Calculated properties

Task: estimate the PBE0-D3(BJ) result for the gas-phase reaction BMe2(Me-amd) → BMe2 + Me-amd (Me-amd: N,N'-dimethylacetamidinato).
Answer: B-N distance to the leaving ligand in the reactant 1.608 Å, total Wiberg-Mayer bond order to the leaving ligand 1.47, Bader charge on the leaving ligand in the reactant -0.71 e and electronic dissociation energy to unrelaxed fragments 621 kJ/mol

Q: What does PBE0-D3(BJ) give for the gas-phase reaction BMe3(NH3) → BMe3 + NH3?
A: The B-N distance to the leaving ligand in the reactant is 1.670 Å, the total Wiberg-Mayer bond order to the leaving ligand is 0.67, the relaxed force constant of the bond that breaks is 143 N/m, the Bader charge on the leaving ligand in the reactant is 0.08 e and the electronic dissociation energy to unrelaxed fragments is 143 kJ/mol.

Task: estimate the PBE0-D3(BJ) result for the gas-phase reaction BCl3(NH2Me) → BCl3 + MeNH2.
Answer: B-N distance to the leaving ligand in the reactant 1.612 Å, total Wiberg-Mayer bond order to the leaving ligand 0.72, relaxed force constant of the bond that breaks 222 N/m, Bader charge on the leaving ligand in the reactant 0.09 e and electronic dissociation energy to unrelaxed fragments 249 kJ/mol

Task: estimate the PBE0-D3(BJ) result for the gas-phase reaction BH(NMe2)2 → BH(NMe2) + NMe2.
Answer: B-N distance to the leaving ligand in the reactant 1.416 Å, total Wiberg-Mayer bond order to the leaving ligand 1.23, relaxed force constant of the bond that breaks 583 N/m, Bader charge on the leaving ligand in the reactant -0.74 e and electronic dissociation energy to unrelaxed fragments 489 kJ/mol

Q: What does PBE0-D3(BJ) give for the gas-phase reaction B(NMe2)2 → B(NMe2) + NMe2?
A: The B-N distance to the leaving ligand in the reactant is 1.402 Å, the total Wiberg-Mayer bond order to the leaving ligand is 1.27, the relaxed force constant of the bond that breaks is 597 N/m, the Bader charge on the leaving ligand in the reactant is -0.77 e and the electronic dissociation energy to unrelaxed fragments is 363 kJ/mol.

Task: estimate the PBE0-D3(BJ) result for the gas-phase reaction BH3(NMe3) → BH3 + NMe3.
Answer: B-N distance to the leaving ligand in the reactant 1.630 Å, total Wiberg-Mayer bond order to the leaving ligand 0.73, relaxed force constant of the bond that breaks 209 N/m, Bader charge on the leaving ligand in the reactant 0.06 e and electronic dissociation energy to unrelaxed fragments 242 kJ/mol

Q: What does PBE0-D3(BJ) give for the gas-phase reaction BMe2(NH2) → BMe2 + NH2?
A: The B-N distance to the leaving ligand in the reactant is 1.399 Å, the total Wiberg-Mayer bond order to the leaving ligand is 1.38, the relaxed force constant of the bond that breaks is 637 N/m, the Bader charge on the leaving ligand in the reactant is -0.73 e and the electronic dissociation energy to unrelaxed fragments is 593 kJ/mol.

Task: estimate the PBE0-D3(BJ) result for the gas-phase reaction BH2(NiPr2) → BH2 + NiPr2.
Answer: B-N distance to the leaving ligand in the reactant 1.384 Å, total Wiberg-Mayer bond order to the leaving ligand 1.48, relaxed force constant of the bond that breaks 685 N/m, Bader charge on the leaving ligand in the reactant -0.69 e and electronic dissociation energy to unrelaxed fragments 576 kJ/mol

Task: estimate the PBE0-D3(BJ) result for the gas-phase reaction B(NEt2)3 → B(NEt2)2 + NEt2.
Answer: B-N distance to the leaving ligand in the reactant 1.439 Å, total Wiberg-Mayer bond order to the leaving ligand 1.12, relaxed force constant of the bond that breaks 517 N/m, Bader charge on the leaving ligand in the reactant -0.75 e and electronic dissociation energy to unrelaxed fragments 483 kJ/mol

Task: estimate the PBE0-D3(BJ) result for the gas-phase reaction BMe(NH2)2 → BMe(NH2) + NH2.
Answer: B-N distance to the leaving ligand in the reactant 1.416 Å, total Wiberg-Mayer bond order to the leaving ligand 1.23, relaxed force constant of the bond that breaks 585 N/m, Bader charge on the leaving ligand in the reactant -0.75 e and electronic dissociation energy to unrelaxed fragments 553 kJ/mol